First-principles data

When an In2SbSe(110) slab [P4/mmm] (film thickness 11.9 Å) is calculated with BEEF-vdW (remark: doubtful: it includes the strain energy of another functional's geometry), the surface energy is 0.2 J/m2.
When the (010) surface of La3In2Ga2 [C2/m] (10.4 Å film) is calculated with PET-OMAD-S (machine-learned potential), the surface energy is 0.8 J/m2.
When a ZnCa4Ba(110) slab [P4/mmm] (film thickness 8.1 Å) is calculated with PET-OMAD-S (machine-learned potential), the surface energy is 0.4 J/m2.
We ran rev-vdW-DF2 on the (11-20) surface of SrCaAu2Ga2 [P-3m1] (9.1 Å film) (remark: doubtful: it includes the strain energy of another functional's geometry) and found that its surface energy is 1.0 J/m2.
When a Sn2PtPd2(100) slab [Cmc21] (film thickness 8.6 Å) is calculated with r²SCAN, the surface energy is 1.2 J/m2.
When a MoNbHf2C4(11-20) slab [R3m] (film thickness 6.4 Å) is calculated with r²SCAN, the surface energy is 3.2 J/m2.
When the (110) surface of rutile MoO2 [P42/mnm] (6.9 Å film) is calculated with GGA-PBEsol, the surface energy is 1.3 J/m2.
When a SnPb2SSe2(11-20) slab [P-3m1] (film thickness 6.3 Å) is calculated with MACE-MPA-0 (machine-learned potential), the surface energy is 0.4 J/m2.